DFT-PBEsol run on Mg3MnO4 in Pmmm finished: length of lattice vector a = 3.002 Å, b-axis lattice constant = 4.260 Å, cell parameter along the c axis = 6.055 Å, theoretical density = 4.114 g/cc, nearest-neighbor distance averaged over all atoms = 2.109 Å
hybrid DFT (HSE06) run on Sn2SSe3 in Pmm2 finished: theoretical bandgap energy = 0.00 eV